DFT results

Q: What does DFT (r2SCAN) give for fluorine-site chlorine (site 1 of 2) in Cd$_4$OF$_6$ (space group P4$_2$/nmc) (site fraction 1/24)?
A: The energy of substitution is 2.71 eV.

Q: What does vdW-DF2 give for antimony-site molybdenum (site 1 of 3) in SbTe (space group P$\bar{3}$m1) (site fraction 1/18) (remark: doubtful: it includes the strain energy of another functional's geometry)?
A: The energy of substitution is 0.80 eV.

Q: What does DFT (r2SCAN) give for carbon-site silicon in niobium gallium carbide MAX phase (site fraction 1/8)?
A: The energy of substitution is 3.33 eV.

Task: estimate the hybrid DFT (HSE06) result for Rb substituting for Ba (7-fold site) in orthorhombic Ba2SiO4 (space group Pnma) (1 in 8) (remark: doubtful: it includes the strain energy of another functional's geometry).
Answer: energy of substitution 5.49 eV

Q: What does hybrid DFT (HSE06) give for gallium-site rhodium in wolframite-type gallium tantalate (site fraction 1/4) (remark: doubtful: it includes the strain energy of another functional's geometry)?
A: The energy of substitution is 2.56 eV.

Q: What does DFT-PBEsol give for barium-site lanthanum (10-fold site) in Ba$_3$VO$_5$ (space group I4/mcm) (site fraction 1/12)?
A: The energy of substitution is 0.33 eV.

Q: What does SG4 give for antimony-site tin in La$_2$YSb$_2$ (space group P4/mbm) (site fraction 1/16) (remark: doubtful: it includes the strain energy of another functional's geometry)?
A: The energy of substitution is 0.58 eV.

Task: estimate the DFT (r2SCAN) result for Ca substituting for Sr in SrZn2Al6 (space group P4/mmm) (1 in 4).
Answer: energy of substitution -0.14 eV